Calculated properties

La₂VTe₅ (P4/mmm) by r2SCAN+rVV10 → volume 30 Å³/atom